| Formula | Symmetry | Case | Theory | Remark | Result |
|---|---|---|---|---|---|
| H-phase Ti<sub>2</sub>AlN | - | - | r2SCAN | without LO-TO splitting | ω<sub>max</sub>(Γ) 600 cm⁻¹ |
| tetragonal MgInAlS<sub>4</sub> | I-4, no. 82 | - | r2SCAN | - | r.m.s. amplitude of thermal vibration of Mg along the c-axis at T = 298 K 0.130 Å; rms thermal displacement of Mg atoms normal to the c axis at 298 K 0.111 Å; r.m.s. amplitude of thermal vibration of In along the c-axis at T = 298 K 0.116 Å; rms thermal displacement of In atoms normal to the c axis at 298 K 0.105 Å; r.m.s. amplitude of thermal vibration of Al along the c-axis at T = 298 K 0.098 Å; rms thermal displacement of Al atoms normal to the c axis at 298 K 0.110 Å |
| monoclinic ZnC<sub>4</sub>N<sub>2</sub>H<sub>4</sub>I<sub>2</sub> | P2<sub>1</sub>/m, no. 11 | - | r2SCAN and r2SCAN+rVV10 | - | optical permittivity ε<sub>opt</sub> 3.39; ε<sub>ion</sub> 1.11; n 1.84; n<sub>max</sub> − n<sub>min</sub> 0.233; electronic zero-frequency reflectivity R(0) 0.088; high-frequency polarizability α<sub>∞</sub> 22.6 Å³ per formula unit |
| trigonal Mg<sub>2</sub>In<sub>2</sub>S<sub>5</sub> | P-3m1, no. 164 | - | r2SCAN+rVV10 and r2SCAN | - | position of the strongest infrared absorption band 248 cm⁻¹; highest infrared intensity among the vibrational modes 1824 km/mol; total infrared absorption intensity 3484 km/mol; highest polar LO phonon frequency 414 cm⁻¹ |
| cubic Rb<sub>3</sub>ScF<sub>6</sub> | Fm-3m, no. 225 | positive charge carriers (holes) | r2SCAN with spin–orbit coupling | The holes are so heavy that they may hop rather than move in bands, which the calculation assumes | thermopower S with 1e+18 carriers/cm³ at 900 K 971 μV K⁻¹; thermopower S with 1e+19 carriers/cm³ at 900 K 773 μV K⁻¹; thermopower S with 1e+20 carriers/cm³ at 900 K 574 μV K⁻¹; thermopower S with 1e+21 carriers/cm³ at 900 K 376 μV K⁻¹ |
| rhombohedral ErHCl | R-3m, no. 166 | negative charge carriers (e⁻) | HSE06 | - | peak thermoelectric power factor per relaxation time at room temperature 3.4 ×10¹⁰ W/(m K² s); peak thermoelectric power factor per relaxation time at 600 K 9.9 ×10¹⁰ W/(m K² s); peak thermoelectric power factor per relaxation time at 900 K 16 ×10¹⁰ W/(m K² s) |
| trigonal CaSnWO<sub>6</sub> | P-31c, no. 163 | 300 K | r2SCAN | - | phonon thermal conductivity (κ<sub>ph</sub>) 5.0 W m⁻¹ K⁻¹; isotope-pure lattice thermal conductivity (LTC) 5.0 W m⁻¹ K⁻¹; lattice thermal conductivity including grain-boundary scattering (100 nm grains) 3.5 W m⁻¹ K⁻¹; lattice thermal diffusivity 2.1 mm²/s; isochoric heat capacity per unit volume 2.34 MJ/(m³ K); heat-capacity-weighted anharmonic phonon linewidth as a percentage of frequency 2.1 |
| monoclinic CaCu<sub>2</sub>Sn<sub>2</sub> | C2/m, no. 12 | - | r2SCAN | - | mean phonon frequency ⟨ω⟩ for Ca atoms 132 cm⁻¹; mean phonon frequency ⟨ω⟩ for Cu atoms 150 cm⁻¹; mean phonon frequency ⟨ω⟩ for Sn atoms 112 cm⁻¹ |
| tetragonal Sr<sub>6</sub>N<sub>2</sub>Te<sub>3</sub> | I4/mmm, no. 139 | 300 K | r2SCAN+rVV10 | - | percentage ratio of third-order to harmonic forces under classical thermal sampling 18; four-phonon scattering as a percentage of all scattering of heat-carrying phonons 11; percentage contribution of tunneling to thermal conductivity 7 |
| SrRuN3 | P2/m | - | r2SCAN | without LO-TO splitting | ω<sub>max</sub>(Γ) 1644 cm⁻¹ |
| monoclinic V<sub>5</sub>Te<sub>4</sub> | C2/m, no. 12 | - | r2SCAN | - | volume per atom 22.4 Å3/atom |
| tetragonal RbZn<sub>4</sub>As<sub>2</sub>P | P4/mmm, no. 123 | - | r2SCAN | - | r.m.s. amplitude of thermal vibration of Rb along the c-axis at T = 298 K 0.156 Å; rms thermal displacement of Rb atoms normal to the c axis at 298 K 0.152 Å; r.m.s. amplitude of thermal vibration of Zn along the c-axis at T = 298 K 0.141 Å; rms thermal displacement of Zn atoms normal to the c axis at 298 K 0.124 Å; r.m.s. amplitude of thermal vibration of As along the c-axis at T = 298 K 0.109 Å; rms thermal displacement of As atoms normal to the c axis at 298 K 0.110 Å |